HSE06 on r²SCAN geometries run on In-Ga-Zn oxide (amorphous, 5:1:6 metal atomic ratio), Zn atom (bonded to 4 O at 1.94 to 2.15 Å), defect-free quenched configuration #5 (remark: such values missed their lab check; a learned potential made the glass) finished: nuclear quadrupole coupling constant C_Q of ⁶⁷Zn = 21.8 MHz
LAK on r²SCAN geometries run on low-density a-InGaZnO₄ model with ρ = 4.75 g·cm⁻³, Zn atom (bonded to 3 O; 3.60 Å from the defect) at an O vacancy with one H 3.0 Å away (charge -1; as H on metal; the missing O was bonded to 2 In and 1 Zn; the metals nearest to the vacant site are In at 1.4 Å, In at 2.4 Å, Zn at 2.6 Å, Ga at 3.1 Å and In at 3.7 Å) (remark: such values missed their lab check; a learned potential made the glass; metals trap two of the electrons, and in HSE06 such forms are almost never as stable as charge +1) finished: nuclear quadrupole coupling constant C_Q of ⁶⁷Zn = 47.5 MHz
r2SCAN meta-GGA run on amorphous indium zinc oxide with an atomic In:Zn ratio of 1:5, Zn atom (bonded to 4 O at 1.93 to 2.10 Å), defect-free quenched configuration #6 (remark: such values missed their lab check; a learned potential made the glass) finished: nuclear quadrupole coupling constant C_Q of ⁶⁷Zn = -23.5 MHz, electric-field-gradient (EFG) asymmetry η = 0.76
HSE06 on r²SCAN geometries run on amorphous In-Ga-Zn oxide (In:Ga:Zn = 2:1:3), Zn atom (bonded to 4 O at 1.90 to 2.08 Å), defect-free, quenched sample 3 (remark: such values missed their lab check; a learned potential made the glass; the sign means little, as η is near 1) finished: nuclear quadrupole coupling constant C_Q of ⁶⁷Zn = 17.8 MHz
LAK on r²SCAN geometries run on In-Ga-Zn oxide (amorphous, 1:4:1 metal atomic ratio), Zn atom (bonded to 4 O and 1 H; to 4 O without the defect; 1.78 Å from the defect) at an O vacancy holding one H (charge -1; as H on metal; the missing O was bonded to 3 Ga and 1 Zn; nearest metals Ga at 1.5 Å, Ga at 1.8 Å, Zn at 2.2 Å, Ga at 2.4 Å and Zn at 3.4 Å) (remark: such values missed their lab check; a learned potential made the glass; it may ionize in a larger cell; metals trap two of the electrons, and in HSE06 such forms are almost never as stable as charge +1) finished: nuclear quadrupole coupling constant C_Q of ⁶⁷Zn = -26.4 MHz
HSE06 on r²SCAN geometries run on amorphous In-Ga-Zn oxide (In:Ga:Zn = 3:1:1), Zn atom (bonded to 3 O and 1 H; to 4 O without the defect; 1.82 Å from the defect) at an O vacancy holding one H (charge +1; as H on metal; the missing O was bonded to 2 In and 2 Zn; nearest metals Zn at 1.9 Å, Zn at 1.9 Å, In at 2.1 Å, In at 2.5 Å and Zn at 3.7 Å) (remark: such values missed their lab check; a learned potential made the glass) finished: nuclear quadrupole coupling constant C_Q of ⁶⁷Zn = 29.0 MHz
r2SCAN meta-GGA run on In-Ga-Zn oxide (amorphous, 2:1:2 metal atomic ratio), Zn atom (bonded to 4 O and 1 H; to 4 O without the defect; 1.93 Å from the defect) at an O vacancy holding one H (charge -1; as H on metal; the missing O was bonded to 1 In, 1 Ga and 1 Zn; nearest metals Ga at 1.8 Å, Zn at 1.9 Å, Zn at 2.5 Å, In at 2.7 Å and Ga at 3.6 Å) (remark: such values missed their lab check; a learned potential made the glass; it may ionize in a larger cell; metals trap two of the electrons, and in HSE06 such forms are almost never as stable as charge +1) finished: nuclear quadrupole coupling constant C_Q of ⁶⁷Zn = 17.1 MHz, electric-field-gradient (EFG) asymmetry η = 0.71
LAK on r²SCAN geometries run on amorphous indium zinc oxide with an atomic In:Zn ratio of 1:3, Zn atom (with a share of the trapped electrons; neighbours O at 1.93 and 2.05 Å; nearest metal Zn at 2.37 Å; 1.65 Å from the defect) at an O vacancy with one H 3.2 Å away (charge -1; as H on metal; the missing O was bonded to 4 Zn; the metals nearest to the vacant site are Zn at 1.5 Å, Zn at 1.6 Å, Zn at 2.0 Å, Zn at 2.7 Å and Zn at 3.2 Å) (remark: such values missed their lab check; a learned potential made the glass; it may ionize in a larger cell; metals trap two of the electrons, and in HSE06 such forms are almost never as stable as charge +1; the sign means little, as η is near 1) finished: nuclear quadrupole coupling constant C_Q of ⁶⁷Zn = 40.9 MHz, electric-field-gradient (EFG) asymmetry η = 0.94
HSE06 on r²SCAN geometries run on amorphous In-Zn oxide (In:Zn = 2:1), Zn atom (bonded to 5 O; to 4 O without the defect; 3.44 Å from the defect) at an O vacancy holding one H (charge +1; as H on metal; the missing O was bonded to 3 In; nearest metals In at 1.7 Å, In at 2.0 Å, In at 3.3 Å, Zn at 3.5 Å and In at 3.6 Å) (remark: such values missed their lab check; a learned potential made the glass; includes a lasting rearrangement of the glass) finished: nuclear quadrupole coupling constant C_Q of ⁶⁷Zn = -17.7 MHz
LAK on r²SCAN geometries run on amorphous gallium zinc oxide with an atomic Ga:Zn ratio of 5:1, Zn atom (bonded to 4 O; 3.08 Å from the defect) at interstitial H (charge -1; as a hydroxyl; nearest metals Ga at 2.3 Å, Ga at 2.4 Å, Ga at 2.6 Å, Ga at 2.7 Å and Zn at 3.1 Å) (remark: such values missed their lab check; a learned potential made the glass; metals trap two of the electrons) finished: nuclear quadrupole coupling constant C_Q of ⁶⁷Zn = -19.9 MHz
r2SCAN meta-GGA run on amorphous Ga-Zn oxide (Ga:Zn = 1:2), Zn atom (bonded to 4 O; 3.18 Å from the defect) at an O vacancy holding one H (charge -1; as H on metal; the missing O was bonded to 1 Ga and 3 Zn; nearest metals Ga at 1.8 Å, Zn at 2.1 Å, Zn at 2.2 Å, Zn at 2.8 Å and Zn at 3.2 Å) (remark: such values missed their lab check; a learned potential made the glass; metals trap two of the electrons, and in HSE06 such forms are almost never as stable as charge +1) finished: nuclear quadrupole coupling constant C_Q of ⁶⁷Zn = -19.2 MHz, electric-field-gradient (EFG) asymmetry η = 0.71
LAK on r²SCAN geometries run on amorphous indium zinc oxide with an atomic In:Zn ratio of 1:2, Zn atom (bonded to 4 O; 3.37 Å from the defect) at an O vacancy holding one H (charge -1; as H on metal; the missing O was bonded to 3 In and 1 Zn; nearest metals In at 2.2 Å, In at 2.2 Å, Zn at 2.3 Å, In at 2.3 Å and In at 3.1 Å) (remark: such values missed their lab check; a learned potential made the glass; it may ionize in a larger cell; metals trap two of the electrons, and in HSE06 such forms are almost never as stable as charge +1) finished: nuclear quadrupole coupling constant C_Q of ⁶⁷Zn = 25.8 MHz